TaSe2, ultrathin sheet by HSE06+D3(BJ) (remark: doubtful: it includes the strain energy of another functional's geometry) → formation energy -0.70 eV per atom
CuAuS2F2 [P2/m, #10], SL with (m, n) = (1, 1) by r2SCAN+D3(BJ) → average distance d_avg from Au to the 3 nearest atoms 2.297 Å
MoWPt4Co2 [Amm2], 1 + 1 superlattice by PBEsol+DMFT → largest persistent d-electron local moment in the paramagnet 0.476 μB, largest instantaneous d-shell magnetic moment 1.789 μB, mass enhancement m*/m 1.418
Rb2AgCuTe2 [P-6m2, #187] by PET-MAD-S 1.6 (machine-learned potential) → formation energy -0.73 eV per atom